Computed values

* Na₂TiPoO₆ (R3, no. 146): r2SCAN + SOC magnitude of the valence-band spin splitting 12 meV, conduction-electron spin splitting 0.00 meV
* C₁₀H₆O₂S₂ (P2₁/c, no. 14): r2SCAN + SOC magnitude of the valence-band spin splitting 0.00 meV, spin-splitting parameter α of the valence band 0.00 eV Å, conduction-electron spin splitting 0.00 meV, conduction-band spin-splitting coefficient α 0.00 eV Å
* Cs₂CdSnBr₆ (Fm3̄m, no. 225): r2SCAN + SOC magnitude of the valence-band spin splitting 0.00 meV, spin-splitting parameter α of the valence band 0.00 eV Å, conduction-electron spin splitting 0.00 meV, conduction-band spin-splitting coefficient α 0.00 eV Å
* Ca2MoN3 (P-1): r2SCAN + SOC magnitude of the valence-band spin splitting 0.00 meV, spin-splitting parameter α of the valence band 0.00 eV Å, conduction-electron spin splitting 0.00 meV, conduction-band spin-splitting coefficient α 0.00 eV Å